La2Ni5Si4 (Fmmm, no. 69) / r²SCAN / spectral reflectance R(λ) at 450 nm: 41 % / spectral reflectance R(λ) at 550 nm: 44 % / spectral reflectance R(λ) at 633 nm: 43 % / spectral reflectance R(λ) at 650 nm: 43 %
Co2RuIr (I-4m2, no. 119) / r²SCAN / spectral reflectance R(λ) at 450 nm: 72 % / spectral reflectance R(λ) at 550 nm: 66 % / spectral reflectance R(λ) at 633 nm: 65 % / spectral reflectance R(λ) at 650 nm: 65 %
YAu2Ga2 (I4/mmm, no. 139) / r²SCAN / spectral reflectance R(λ) at 450 nm: 44 % / spectral reflectance R(λ) at 550 nm: 54 % / spectral reflectance R(λ) at 633 nm: 61 % / spectral reflectance R(λ) at 650 nm: 62 %
LaYCu2As4 (P4mm, no. 99) / r²SCAN / spectral reflectance R(λ) at 450 nm: 43 % / spectral reflectance R(λ) at 550 nm: 40 % / spectral reflectance R(λ) at 633 nm: 42 % / spectral reflectance R(λ) at 650 nm: 42 %
PdAu2 (I4/mmm, no. 139) / r²SCAN / spectral reflectance R(λ) at 450 nm: 54 % / spectral reflectance R(λ) at 550 nm: 58 % / spectral reflectance R(λ) at 633 nm: 62 % / spectral reflectance R(λ) at 650 nm: 63 %
LaPt3Ge (Cmcm, no. 63) / r²SCAN / spectral reflectance R(λ) at 450 nm: 49 % / spectral reflectance R(λ) at 550 nm: 48 % / spectral reflectance R(λ) at 633 nm: 51 % / spectral reflectance R(λ) at 650 nm: 53 %
antiperovskite Mn3RhN (Pm-3m) / r²SCAN / spectral reflectance R(λ) at 450 nm: 51 % / spectral reflectance R(λ) at 550 nm: 53 % / spectral reflectance R(λ) at 633 nm: 52 % / spectral reflectance R(λ) at 650 nm: 52 %
Zr2Rh3Cd (P-3m1, no. 164) / r²SCAN / spectral reflectance R(λ) at 450 nm: 44 % / spectral reflectance R(λ) at 550 nm: 46 % / spectral reflectance R(λ) at 633 nm: 47 % / spectral reflectance R(λ) at 650 nm: 48 %
LaY2InN (P4/mmm, no. 123) / r²SCAN / spectral reflectance R(λ) at 450 nm: 49 % / spectral reflectance R(λ) at 550 nm: 49 % / spectral reflectance R(λ) at 633 nm: 50 % / spectral reflectance R(λ) at 650 nm: 52 %
YCu4In (F-43m) / r²SCAN / spectral reflectance R(λ) at 450 nm: 61 % / spectral reflectance R(λ) at 550 nm: 70 % / spectral reflectance R(λ) at 633 nm: 73 % / spectral reflectance R(λ) at 650 nm: 73 %
La2SnN (Cccm, no. 66) / r²SCAN+rVV10 / spectral reflectance R(λ) at 450 nm: 33 % / spectral reflectance R(λ) at 550 nm: 37 % / spectral reflectance R(λ) at 633 nm: 38 % / spectral reflectance R(λ) at 650 nm: 38 %
Ba2SrGa2Si2 (Immm, no. 71) / r²SCAN / spectral reflectance R(λ) at 450 nm: 45 % / spectral reflectance R(λ) at 550 nm: 38 % / spectral reflectance R(λ) at 633 nm: 42 % / spectral reflectance R(λ) at 650 nm: 42 %